Simulation summary

polar orthorhombic HfO<sub>2</sub> (space group Pca2_1) with 3.12% of the cations replaced by Sr and 6.25% by Nb, σ = 0, Hf<sub>29</sub>Nb<sub>2</sub>SrO<sub>64</sub> SQS (one configuration), homogeneous P reversal through Pbcm, O anions traversing the metal planes by GGA-PBEsol (remark: the same calculation in r2SCAN+rVV10 missed its lab check; real films switch at far lower fields) => intrinsic coercive field from the path's steepest slope (forward) 18.4 MV/cm, intrinsic coercive field from the path's steepest slope (backward) 19.5 MV/cm
HCOOH* dissociation to HCOO* and H* on the PhEt-covered Mo(321) surface (1.2 PhEt/nm²), 1.67 nm² cell, PhEt: ethylbenzene by RPBE//rev-vdW-DF2 (remark: the clean surface's cell may differ in width) => energy of the transition state less that on the clean surface, both relative to the gas -0.34 eV
CHCC* → CCC* + H* step on the (101) face of Al/Cu-terminated θ-CuAl<sub>2</sub> by r²SCAN+rVV10//rev-vdW-DF2 (remark: not checked against measurements; the surface itself rearranges) => reaction energy (each species adsorbed separately) 0.61 eV
bond-breaking step that turns adsorbed RuO<sub>2</sub> into adsorbed RuO plus oxygen adatom on Al/Ru-terminated RuAl(110) by rev-vdW-DF2 (remark: this method puts whole depositions too far uphill) => reaction energy (each species adsorbed separately) -0.22 eV